According to r2SCAN meta-GGA, ordered Mg0.5Hg0.5O (space group C2/c) has a rms displacement along one axis at 298 K (Mg) of 0.081 Å, a rms displacement along one axis at 298 K (Hg) of 0.082 Å and a rms displacement along one axis at 298 K (O) of 0.085 Å.
At the r2SCAN meta-GGA level, EuMoO4F (space group P21/c) shows a rms displacement at 298 K (Eu, a) of 0.079 Å, a rms displacement at 298 K (Eu, b) of 0.082 Å, a rms displacement at 298 K (Eu, c) of 0.072 Å, a rms displacement at 298 K (Mo, a) of 0.083 Å, a rms displacement at 298 K (Mo, b) of 0.073 Å and a rms displacement at 298 K (Mo, c) of 0.081 Å.
At the r2SCAN meta-GGA level, O4 S1 Si1 Y2 (space group Pbcm) shows an electronic permittivity of 4.28, an ionic permittivity of 11.5, a refractive index of 2.07, a birefringence of 0.039, a reflectance below the gap of 0.121 and an electronic polarisability of 13.9 Å³ per formula unit.
According to r2SCAN meta-GGA, chalcopyrite BeSnAs2 has a volume of 22 Å³ per atom.
At the r²SCAN+rVV10 level, Ag1 Ga1 Se4 Si1 (space group I-4) shows a rms displacement along one axis at 0 K (Ag) of 0.051 Å, a rms displacement along one axis at 0 K (Ga) of 0.046 Å, a rms displacement along one axis at 0 K (Si) of 0.049 Å and a rms displacement along one axis at 0 K (Se) of 0.044 Å.
According to r2SCAN meta-GGA, monoclinic LiYO2 (space group P21/c) has an electronic permittivity of 3.46, an ionic permittivity of 8.65, a refractive index of 1.86, a birefringence of 0.031, a reflectance below the gap of 0.090 and an electronic polarisability of 5.57 Å³ per formula unit.
At the r2SCAN meta-GGA level, Ga2 Ge1 N4 Zn1 (space group I-42m) (600 K) shows a lattice thermal conductivity of 37 W/(m K), an isotopically pure lattice thermal conductivity of 38 W/(m K), a lattice thermal conductivity in 100 nm grains of 17 W/(m K), a lattice thermal diffusivity of 11 mm²/s, an isochoric heat capacity of 3.30 MJ/(m³ K) and a heat capacity weighted anharmonic linewidth percent of frequency of 0.92.
At the r2SCAN meta-GGA level, AgB3O5 (space group Pna21) shows a largest shear thickness coupling k2 of 2.3 %, a largest clamped film e31f of 0.65 C/m² and a largest harvesting figure of 6.0 GPa.
At the HSE06+SOC level, holes in Cu2 Ge1 Mg1 Te4 (space group I-42m) shows a Seebeck coefficient at 900 K (doping 1e+18 per cm³) of 276 μV/K, a Seebeck coefficient at 900 K (doping 1e+19 per cm³) of 392 μV/K, a Seebeck coefficient at 900 K (doping 1e+20 per cm³) of 213 μV/K and a Seebeck coefficient at 900 K (doping 1e+21 per cm³) of 85 μV/K.
At the r2SCAN meta-GGA level, Ba1 O2 Sr1 Te2 Zn2 (space group P3m1) (300 K) shows a frequency below which heat is carried (50%) of 48 cm-1 and a frequency below which heat is carried (90%) of 103 cm-1.
According to r2SCAN meta-GGA, Cu3 Se2 Te2 V1 (space group Cmm2) (remark: signs depend on the cell's orientation) has an ions' part of the Pockels coefficient (r51) of 0.22 pm/V, an ions' part of the Pockels coefficient (r33) of -0.34 pm/V, an ions' part of the Pockels coefficient (r13) of 0.81 pm/V, an ions' part of the Pockels coefficient (r42) of -0.47 pm/V and an ions' part of the Pockels coefficient (r23) of -0.22 pm/V.
According to r2SCAN meta-GGA, Ba2 Nb6 O21 Te2 (space group C2/m) has a formation energy of -2.7 eV per atom.
At the r²SCAN+rVV10 level, Ag1 La1 Se2 (space group P21/c) shows a rms displacement along one axis at 0 K (Ag) of 0.048 Å, a rms displacement along one axis at 0 K (La) of 0.038 Å and a rms displacement along one axis at 0 K (Se) of 0.043 Å.
At the r2SCAN meta-GGA level, La(CN2)F (space group P21/m) (remark: without LO-TO splitting) shows a highest zone-center phonon of 2038 cm⁻¹.
According to r2SCAN meta-GGA, hexagonal strontium aluminate (space group P63) has a largest longitudinal e of 0.02 C/m², a largest longitudinal d of 0.2 pC/N, a largest shear d of 2.1 pC/N, a size of hydrostatic d of 0.0 pC/N, a largest longitudinal g of 1.9 mV m/N and a largest thickness coupling k2 of 0.0 %.
At the r2SCAN meta-GGA level, sodium selenate (space group Fddd) shows an energy above hull of 0.0 meV/atom, a cohesive energy of 3.78 eV/atom and a density of 3.25 g/cm³. In the lab, it shows a density of 3.213 g/cm³ (orthorhombic, 290.55 K).
According to r2SCAN meta-GGA, Al5 Au1 Te8 (space group P-42m) has a refractive indices for light polarised (across c) of 2.815 and a refractive indices for light polarised (along c) of 2.876.
At the r2SCAN meta-GGA level, Y3ScS6 (space group R-3) shows an isochoric specific heat at 298 K of 0.452 J/(g K).
According to PBEsol+SOC, Au1 Ge1 In2 Sr1 (space group I4mm) has an electron phonon coupling lambda of 0.33, a three lowest branches share of lambda of 35 %, a superconducting temperature of 0.00 K, a superconducting temperature anisotropic of 0.00 K, a Sommerfeld coefficient with phonon enhancement of 3.7 mJ/(K² mol of formula units) and a states of both spins at Fermi level of 0.24 per eV per atom.
At the r2SCAN meta-GGA level, Mn2SiS4 olivine (300 K) shows a frequency below which heat is carried in 100 nm grains (50%) of 57 cm-1 and a frequency below which heat is carried in 100 nm grains (90%) of 146 cm-1.
According to r²SCAN+rVV10, Al2 As4 Ba3 (space group Pnma) (600 K) has a lattice thermal conductivity (a) of 0.61 W/(m K), a lattice thermal conductivity (b) of 0.76 W/(m K) and a lattice thermal conductivity (c) of 0.68 W/(m K).
At the r²SCAN+U and HSE06 level, ErMnO3 (space group Pnma) shows a strongest infrared line of 375 cm-1, a strongest infrared line's intensity of 639 km/mol, a total infrared intensity of 4060 km/mol and a highest polar longitudinal frequency of 709 cm-1.
At the r²SCAN+U and HSE06 level, α-quartz-type FePO4 (space group P3121) (remark: signs depend on the cell's orientation) shows a piezoelectric stress coefficient (e11) of 0.13 C/m² and a piezoelectric stress coefficient (e14) of 0.02 C/m².
According to r²SCAN+SOC, CB electrons in tellurium dioxide (space group Pmc21) has a Seebeck coefficient at 600 K (doping 1e+18 per cm³) of -709 μV/K, a Seebeck coefficient at 600 K (doping 1e+19 per cm³) of -511 μV/K, a Seebeck coefficient at 600 K (doping 1e+20 per cm³) of -315 μV/K and a Seebeck coefficient at 600 K (doping 1e+21 per cm³) of -137 μV/K.
According to r2SCAN meta-GGA, Al6 O12 S1 Sr4 (space group I-43m) has a static dielectric constant of 9.
According to r2SCAN meta-GGA, Bi1 O6 Ru1 Ti1 (space group P312) (300 K) has a lattice thermal conductivity within one 100 nm grain (a) of 2.4 W/(m K), a lattice thermal conductivity within one 100 nm grain (b) of 2.4 W/(m K) and a lattice thermal conductivity within one 100 nm grain (c) of 1.8 W/(m K).
According to r2SCAN meta-GGA, EuHBr (space group P4/nmm) (at 300 K) has a median speed (heat carriers along the best direction) of 1.3 km/s and a median lifetime (heat carriers along the best direction) of 7.5 ps.
According to HSE06+SOC, holes in F2 La1 S2 Y1 (space group P4mm) has a Seebeck coefficient at 600 K (doping 1e+18 per cm³) of 645 μV/K, a Seebeck coefficient at 600 K (doping 1e+19 per cm³) of 448 μV/K, a Seebeck coefficient at 600 K (doping 1e+20 per cm³) of 264 μV/K and a Seebeck coefficient at 600 K (doping 1e+21 per cm³) of 126 μV/K.
At the r²SCAN+rVV10 level, Fe1 Rb1 S2 (space group Immm) shows an energy above hull of 8 meV/atom, a cohesive energy of 4.02 eV/atom and a density of 3.29 g/cm³. Measurements on Fe1 Rb1 S2 (C2/c) find a density of 3.21 g/cm³ (X-ray density, X-ray diffraction).
According to r²SCAN+SOC, CB electrons in zirconium disulfide (space group R-3m) (remark: The undoped crystal's own electrons and holes change the coefficient by 10 μV/K or more up to 10¹⁸ per cm³ at 900 K, and the second set's often at heavier doping and lower temperature too. Those values hang on the gap, and on giving electrons and holes the same relaxation time. r2SCAN usually makes a gap too narrow. HSE06 gives these bands a gap of 1.62 eV) has a Seebeck coefficient at 600 K (doping 1e+18 per cm³) of -662 μV/K, a Seebeck coefficient at 600 K (doping 1e+19 per cm³) of -464 μV/K, a Seebeck coefficient at 600 K (doping 1e+20 per cm³) of -270 μV/K and a Seebeck coefficient at 600 K (doping 1e+21 per cm³) of -106 μV/K.
According to r²SCAN+rVV10, Br1 I1 Rh2 Te2 (space group Cm) (300 K) has a lattice thermal conductivity (a) of 2.6 W/(m K), a lattice thermal conductivity (b) of 11 W/(m K) and a lattice thermal conductivity (c) of 7.8 W/(m K).
At the HSE06+SOC level, Al1 In1 Sr1 Te4 (space group P4/nbm) shows a undoped conductivity over relaxation time (a, 900 K) of 0.0021 ×10¹⁸ per Ω m s and a undoped conductivity over relaxation time (c, 900 K) of 0.0048 ×10¹⁸ per Ω m s.